{"compound": "hexagonal zinc oxide", "space_group": "P63mc", "system": "N replacing O at an edge-type threading dislocation with an a-type Burgers vector, Burgers vector 1/3⟨11-20⟩, line along [0001], glide plane (1-100), core structure: 8 ring, one defect per 10.4 Å of line", "method": "r2SCAN", "d_min(N–X) in bulk, X = any neighboring atom, charge state 0 [Å]": 1.95, "Lowdin charge of N, bulk defect in charge state 0 [e]": -1.40, "Hirshfeld magnetic moment of N in the bulk in charge state 0 [μB]": 0.48, "V_rel in bulk (charge state 0) [Å3]": 0.2}
{"compound": "hexagonal silicon carbide", "space_group": "P63mc", "system": "N in an interstitial site at the C core of the sessile vacancy-type Frank partial, polytype 4H, Burgers vector b = 1/4[0001], line sense ⟨11-20⟩, fault lying in (0001), best core structure located, defects 12.3 Å apart along the core", "method": "r2SCAN", "d_min(N–X) in bulk, X = any neighboring atom, charge state 0 [Å]": 1.38, "Lowdin charge of N, bulk defect in charge state 0 [e]": -0.73, "Hirshfeld magnetic moment of N in the bulk in charge state 0 [μB]": 0.10, "V_rel in bulk (charge state 0) [Å3]": 11.4}